Calculated properties

Compound; Space group; Case; Theory; Ionization potential [eV]
Co2K3F7; C2, No. 5; (311) surface, top layer KF, then Co and 2 F, from the bulk band edges; r²SCAN+U; 5.84
IrY2O6; P2_1/c, No. 14; (010) surface, top layer O, then O and Y, from the bulk band edges; DFT (r2SCAN); 6.16
GeSe2; Ibam; (100) surface, ending in Se over Ge, from the bulk band edges; hybrid DFT (HSE06); 6.33
Al2SrS4; Fddd, No. 70; (001) surface, top layer half a plane of Sr, then S, from the bulk band edges; DFT (r2SCAN); 4.75
ScCu2O4; C2/c, No. 15; (110) surface, top layer half a plane of Cu, then ScO, from the bulk band edges; hybrid DFT (HSE06); 7.91
Ba3P2O; Pbam, No. 55; (110) surface, top layer 2 Ba, then P, from the bulk band edges; r²SCAN+rVV10; 1.87
MoCs2S4; Pnma, No. 62; (101) surface, top layer 2 S, then Cs, from the bulk band edges; hybrid DFT (HSE06); 5.99
Ba3Nb2O18P4; P-1, No. 2; (001) surface, top layer O, then BaO, from the bulk band edges; DFT (r2SCAN); 6.58
Cu2BaGe2O7; Pnma, No. 62; (100) surface, top layer O, then BaGe2, 2 O and 4 O, from the bulk band edges; DFT (r2SCAN); 5.13
NaRbS; P4/nmm, No. 129; (101) surface, top layer Rb, then Na, from the bulk band edges; hybrid DFT (HSE06); 3.50
hexagonal tungsten bronze-type AlF3; -; (001) surface, top layer half a plane of F, then F and Al, from the bulk band edges; hybrid DFT (HSE06); 13.25
CoMnP2O8; P2_1/m, No. 11; (10-1) surface, top layer 2 O, then O, from the bulk band edges; r²SCAN+U; 7.98